Q: What does PBE+D3(BJ) give for Ga2Al4As3Sb3 [No. 8] (+1.5% isotropic strain within the (100) plane)?
A: The conduction-band effective mass is 0.07 mₑ.

Task: estimate the rev-vdW-DF2 result for the tantalum tin telluride TaSnTe4 [No. 187] ([11-20]–[0001] shear strain: +1.5%).
Answer: density of states N(E) averaged over approximately EF ± 0.2 eV 0.840 states/eV per atom, E_strained − E_unstrained 0.043 meV atom⁻¹ and shear component of the stress tensor 0.030 GPa

Q: What does SevenNet-0 (machine-learned potential) give for ordered Ga0.5Al0.5N [No. 123] (+1.6% isotropic strain within the (001) plane)?
A: The E_strained − E_unstrained is 3.603 meV atom⁻¹ and the ⟨σ∥⟩ (tension positive) is 4.117 GPa.

Q: What does DFT (PBEsol) give for AlGaSb2 [P-4m2]?
A: The crystallographic density Dx is 4.901 g/cm³, the avg. NN distance rNN is 2.653 Å, the length of lattice vector a is 4.337 Å, the c-axis length is 6.127 Å and the ⟨d⟩ from the Sb site to its 4 NNs is 2.655 Å.

Task: estimate the PBE0@PBE result for Cs2PbGeO4 [No. 5].
Answer: calculated E_gap 4.44 eV

Q: What does DFT (PBEsol) give for Ti2ZrSnO8 [I-4] (-2.4% uniaxial strain along [001])?
A: The calculated direct band gap is 2.323 eV.

Task: estimate the MACE-MPA-0 (machine-learned potential) result for CdCo6Ge6 [P6/mmm].
Answer: Voigt–Reuss–Hill shear modulus 58.32 GPa, VRH-averaged elastic modulus E 155.8 GPa, elastic constant C11 250.0 GPa, elastic constant C12 116.2 GPa, elastic constant C13 87.12 GPa and elastic constant C33 351.6 GPa

Q: What does PET-OMat-S (machine-learned potential) give for the vanadium cobalt nickel silicide V3Co2NiSi3 [No. 156]?
A: The average volume per atom is 13.5 Å³/atom.